KLi3Fe4F12 (Pm) was studied in r²SCAN, where its calculated E_CBM − E_VBM over the mesh k-points only (may exceed the true E_g, taken as 0 if below 0.1 eV) equals 1.16 eV.

A two-dimensional crystal of PtSeTe was studied in LDA (remark: doubtful), where its VBM depth below vacuum equals 5.8 eV.

Sr3HfRuO7 (I4mm, #107) was studied in AM05 (remark: doubtful: it includes the strain energy of another functional's geometry), where its formation energy equals -2.5 eV per atom.

Ge2C3 (R3m) was studied in GFN1-xTB (tight binding), where its near-Fermi-level density of states (DOS, window half-width ≈ 0.2 eV) equals 0.152 states/eV per atom.

iron orthotantalate (F222, #22) (+0.8% uniaxial strain along [100]) was studied in PBEsol, where its cell length a equals 5.453 Å, its cell length b equals 5.454 Å, its cell parameter along the c axis equals 9.865 Å, its density ρ equals 6.809 g/cm3, its mean nearest-neighbor separation equals 1.970 Å and its minimum first-shell distance around Fe equals 1.976 Å.

ScNbC2 (R-3m, #166) (-0.5% biaxial strain in the (0001) plane) was studied in PBEsol, where its relative change in the (0001) interplanar spacing equals 0.311 %.

Experiment gives MnS (α, Fm-3m) at ambient pressure an ordered moment of 5 μB (for Mn, low temperature, neutron diffraction). Within LDA, rocksalt manganous sulfide (at 6 GPa) (remark: not the ground state) is found to have a near-Fermi-level density of states (DOS, window half-width ≈ 0.2 eV) of 0.746 states/eV per atom, an average band velocity magnitude at E_F of 5.368 10⁵ m/s, a spin polarization ratio near the Fermi energy of -27.43 % and a maximum local spin moment of 3.580 μ_B.

Within PBE, WRu4Ir (Amm2) (-1.2% uniaxial strain along [100]) is found to have a near-Fermi-level density of states (DOS, window half-width ≈ 0.2 eV) of 0.820 states/eV per atom.

SrCrO2 (P4/mmm, #123) was studied in PBE, where its cell length a equals 3.976 Å, its cell parameter along the c axis equals 3.478 Å, its density ρ equals 5.183 g/cm3 and its mean nearest-neighbor separation equals 2.151 Å.

Within PET-OMAD-S (machine-learned potential), In2PbP2 (Cmcm) is found to have a formation energy of 0.0 eV per atom.

Within rev-vdW-DF2, LiInHf2O6 (Pmm2, #25) (remark: doubtful) is found to have a hole effective mass (harmonic mean over directions) of 3.640 m_0.

Within LDA, wurtzite indium monoarsenide (-3% biaxial strain in the (0001) plane) is found to have a lowest ω_opt(Γ) (< 0 if imaginary) of 37.36 cm-1.